formula & case & theory & remark & ionisation energy (face with the higher vacuum level) [eV] & ionisation energy (face with the lower vacuum level) [eV] & electron affinity (face with the higher vacuum level) [eV] & electron affinity (face with the lower vacuum level) [eV] & calculated band gap (counting any surface states) [eV] \\
\hline
Pbcn Hf$_{0.5}$Zr$_{0.5}$O$_{2}$ (101) slab in vacuum (8 cation layers) & indexed on a 4.9 × 5.7 × 5.2 Å cell, Hf and Zr in alternate planes, with 2 H2O taken up on each face per 41 Å² cell & one-shot HSE06 on r2SCAN+rVV10 orbitals and geometries & not checked against measurements; it may have no barrier to the lower form; sensitive to the arrangement of H; only metastable; the k-mesh can miss a band edge & 7.77 & 7.64 & 1.44 & 1.31 & 6.33 \\